Formula & Symmetry & Theory & Result \\
\hline
La3TlIn & Imm2 & DFT-PBEsol & electronic density of states near the Fermi level (within about 0.4 eV) 1.023 states/eV per atom; highest zone-center phonon frequency of the computed cell 139.2 cm⁻¹; energy relative to the composition-weighted average of La$_{3}$In$_{2}$ and La$_{3}$Tl$_{2}$ in their Immm forms 0.935 meV atom⁻¹ \\
Ir$_{5}$V & P4/mmm & MACE-MPA-0 (machine-learned potential) & C$_{44}$ 180.8 GPa; Poisson's ratio from the Hill-averaged bulk and shear moduli 0.292; aggregate compressional wave velocity V$_{P}$ 5.477 km s⁻¹; speed of sound (shear waves, polycrystal) 2.969 km s⁻¹; Debye temperature from elastic constants 406.5 K \\
ZnFr$_{4}$As$_{2}$ & R$\bar{3}$m & rVV10 & volume per atom 47.5 Å³ per atom \\
TiHfCN & Pmm2 & DFT-r2SCAN & ΔE$_{f}$ -0.91 eV per atom \\